First-principles data

amorphous 1:3:6 indium-gallium-zinc oxide, Ga atom (bonded to 5 O; 3.13 Å from the defect) at interstitial H (charge -1; as H on metal; nearest metals Zn at 1.7 Å, Zn at 1.8 Å, Zn at 1.9 Å, Zn at 2.4 Å and Ga at 3.1 Å) by r2SCAN (remark: such values missed their lab check; a learned potential made the glass; usually not the lowest form at this charge; includes a lasting rearrangement of the glass) -> ⁷¹Ga quadrupolar coupling constant C_Q 13.4 MHz, asymmetry η_Q of the quadrupole coupling tensor 0.60
amorphous 2:3:1 indium-gallium-zinc oxide, Ga atom (bonded to 5 O; 2.46 Å from the defect) at interstitial H (charge +1; as a hydroxyl; nearest metals Ga at 2.4 Å, Ga at 2.5 Å, Ga at 3.2 Å, Ga at 3.2 Å and In at 3.5 Å) by HSE06 on r2SCAN geometries (remark: such values missed their lab check; a learned potential made the glass; includes a lasting rearrangement of the glass; the sign means little, as η is near 1) -> ⁷¹Ga quadrupolar coupling constant C_Q -16.4 MHz
a-In-Ga-O (cation ratio In:Ga = 1:2), Ga atom (bonded to 4 O; 3.39 Å from the defect) at an O vacancy (charge +2; the missing O was bonded to 2 In and 1 Ga; nearest metals Ga at 2.1 Å, In at 2.2 Å, In at 2.4 Å, Ga at 2.9 Å and Ga at 3.4 Å) by HSE06 on r2SCAN geometries (remark: such values missed their lab check; a learned potential made the glass) -> ⁷¹Ga quadrupolar coupling constant C_Q 21.5 MHz
amorphous Ga-Zn oxide (Ga:Zn = 5:1), Ga atom (bonded to 5 O; to 4 O without the defect; 2.45 Å from the defect) at interstitial H (charge +1; as a hydroxyl; nearest metals Ga at 2.4 Å, Ga at 2.4 Å, Ga at 2.5 Å, Ga at 2.9 Å and Zn at 3.1 Å) by r2SCAN (remark: such values missed their lab check; a learned potential made the glass) -> ⁷¹Ga quadrupolar coupling constant C_Q 19.0 MHz, asymmetry η_Q of the quadrupole coupling tensor 0.45
a-Ga-Zn-O (cation ratio Ga:Zn = 1:1), Ga atom (bonded to 4 O; 3.82 Å from the defect) at interstitial H (charge -1; as a hydroxyl; nearest metals Zn at 2.4 Å, Ga at 2.5 Å, Ga at 2.6 Å, Zn at 2.7 Å and Ga at 3.0 Å) by r2SCAN (remark: such values missed their lab check; a learned potential made the glass; metals trap two of the electrons; includes a lasting rearrangement of the glass) -> ⁷¹Ga quadrupolar coupling constant C_Q 13.7 MHz, asymmetry η_Q of the quadrupole coupling tensor 0.84
a-Ga-Zn-O (cation ratio Ga:Zn = 2:1), Ga atom (bonded to 4 O; 3.80 Å from the defect) at interstitial H (charge -1; as H on metal; nearest metals Zn at 1.6 Å, Ga at 1.9 Å, Ga at 2.9 Å, Ga at 2.9 Å and Ga at 3.0 Å) by HSE06 on r2SCAN geometries (remark: such values missed their lab check; a learned potential made the glass; usually not the lowest form at this charge) -> ⁷¹Ga quadrupolar coupling constant C_Q 18.4 MHz
a-Ga₂O₃, Ga atom (bonded to 6 O; to 5 O without the defect; 3.60 Å from the defect) at an O vacancy (charge +2; the missing O was bonded to 3 Ga; nearest metals Ga at 1.9 Å, Ga at 1.9 Å, Ga at 2.0 Å, Ga at 3.1 Å and Ga at 3.2 Å) by LAK on r2SCAN geometries (remark: such values missed their lab check; a learned potential made the glass; the sign means little, as η is near 1) -> ⁷¹Ga quadrupolar coupling constant C_Q -19.5 MHz
a-Ga-Zn-O (cation ratio Ga:Zn = 1:5), Ga atom (bonded to 4 O; 3.33 Å from the defect) at interstitial H (charge -1; as a hydroxyl; nearest metals Zn at 2.3 Å, Zn at 2.4 Å, Zn at 2.5 Å, Ga at 2.5 Å and Zn at 2.7 Å) by HSE06 on r2SCAN geometries (remark: such values missed their lab check; a learned potential made the glass; metals trap two of the electrons, and in HSE06 such forms are almost never as stable as charge +1; includes a lasting rearrangement of the glass) -> ⁷¹Ga quadrupolar coupling constant C_Q -17.2 MHz
amorphous 1:2:1 indium-gallium-zinc oxide, Ga atom (bonded to 4 O; 2.24 Å from the defect) at interstitial H (charge -1; as a hydroxyl; nearest metals Zn at 2.2 Å, Ga at 2.2 Å, In at 2.7 Å, Zn at 2.8 Å and Ga at 3.1 Å) by HSE06 on r2SCAN geometries (remark: such values missed their lab check; a learned potential made the glass; metals trap two of the electrons, and in HSE06 such forms are almost never as stable as charge +1) -> ⁷¹Ga quadrupolar coupling constant C_Q -20.2 MHz
a-In-Ga-O (cation ratio In:Ga = 1:5), Ga atom (bonded to 4 O; 3.79 Å from the defect) at interstitial H (charge -1; as H on metal; nearest metals Ga at 1.5 Å, Ga at 3.0 Å, Ga at 3.0 Å, Ga at 3.2 Å and Ga at 3.3 Å) by r2SCAN (remark: such values missed their lab check; a learned potential made the glass; usually not the lowest form at this charge) -> ⁷¹Ga quadrupolar coupling constant C_Q 23.0 MHz, asymmetry η_Q of the quadrupole coupling tensor 0.42
amorphous InGaZnO4 (cooled at 3 K/ps), Ga atom (neighbours O at 1.75, 1.77 and 1.78 Å; nearest metal Ga at 3.07 Å; 2.72 Å from the defect) at an O vacancy (charge +2; the missing O was bonded to 1 Ga and 2 Zn; nearest metals Zn at 2.2 Å, Ga at 2.7 Å, Zn at 2.8 Å, Zn at 3.0 Å and Ga at 3.5 Å) by LAK on r2SCAN geometries (remark: such values missed their lab check; a learned potential made the glass; includes a lasting rearrangement of the glass) -> ⁷¹Ga quadrupolar coupling constant C_Q 62.2 MHz, asymmetry η_Q of the quadrupole coupling tensor 0.17
amorphous 2:1:3 indium-gallium-zinc oxide, Ga atom (bonded to 4 O at 1.87 to 1.94 Å), pristine, quenched model 4 by LAK on r2SCAN geometries (remark: such values missed their lab check; a learned potential made the glass) -> ⁷¹Ga quadrupolar coupling constant C_Q 18.1 MHz
amorphous 3:2:1 indium-gallium-zinc oxide, Ga atom (bonded to 4 O; 3.26 Å from the defect) at an O vacancy holding two H (charge 0; as two H on metals; the missing O was bonded to 2 In, 1 Ga and 1 Zn; nearest metals Zn at 1.7 Å, Ga at 2.0 Å, In at 2.8 Å, In at 2.8 Å and In at 3.2 Å) by LAK on r2SCAN geometries (remark: such values missed their lab check; a learned potential made the glass; includes a lasting rearrangement of the glass) -> ⁷¹Ga quadrupolar coupling constant C_Q -19.3 MHz
a-In-Ga-O (cation ratio In:Ga = 1:1), Ga atom (bonded to 4 O; 3.91 Å from the defect) at an O vacancy holding one H (charge -1; as H on metal; the missing O was bonded to 1 In and 2 Ga; nearest metals Ga at 1.6 Å, Ga at 1.6 Å, In at 2.3 Å, In at 3.4 Å and Ga at 3.6 Å) by LAK on r2SCAN geometries (remark: such values missed their lab check; a learned potential made the glass; metals trap two of the electrons, and in HSE06 such forms are almost never as stable as charge +1) -> ⁷¹Ga quadrupolar coupling constant C_Q 9.4 MHz
amorphous 3:1:1 indium-gallium-zinc oxide, Ga atom (bonded to 4 O at 1.85 to 1.91 Å), pristine, quenched model 8 by r2SCAN with semicore states (remark: such values missed their lab check; a learned potential made the glass; the sign means little, as η is near 1) -> ⁷¹Ga quadrupolar coupling constant C_Q -16.0 MHz
amorphous 1:3:2 indium-gallium-zinc oxide, Ga atom (bonded to 4 O at 1.81 to 1.88 Å) (the highest in coupling of 3 such), pristine, quenched model 6 by LAK on r2SCAN geometries (remark: such values missed their lab check; a learned potential made the glass) -> ⁷¹Ga quadrupolar coupling constant C_Q 19.6 MHz